Calculated properties

[DFT (r2SCAN)] La2CuAu3Si4 (P-4m2): permittivity at 633 nm (ε1) = 5.3, permittivity at 633 nm (ε2) = 18
[DFT (r2SCAN)] V2FeNi (P4/mmm): colour CIELAB (L*) = 77, colour CIELAB (a*) = 1, colour CIELAB (b*) = -1, colour CIELAB (C*) = 1
[r2SCAN shifted to the HSE06 gap] Sr7Ir4O15 (P21): refractive index at long wavelengths = 2.47, electronic permittivity = 6.09, refractive index at 589 nm = 2.37, birefringence at long wavelengths = 0.591, birefringence at 589 nm = 0.924, onset of direct absorption at 1 per μm = 1.44 eV
[DFT (r2SCAN)] V₅Se₈ (C2/m): bulk modulus = 64 GPa